Computed values

Task: estimate the SevenNet-0 (machine-learned potential) result for the (100) surface of Ga5P4Sb [I-4m2] (5.9 Å film).
Answer: surface energy σ 0.6 J m-2

Q: What does WC give for the (100) surface of Sr2InSbN4 [C2/m] (17.4 Å film) (remark: doubtful: it includes the strain energy of another functional's geometry)?
A: The surface energy σ is 1.9 J m-2.

Q: What does DFT-PBE give for the (11-20) surface plane of Ga2AlPAs2 [P3m1, No. 156] (thickness t = 4.0 Å)?
A: The surface energy σ is 0.5 J m-2.

Q: What does DFT-PBE give for the (010) surface plane of RuNiSi2 [Pmn21, No. 31] (thickness t = 5.5 Å)?
A: The surface energy σ is 2.6 J m-2.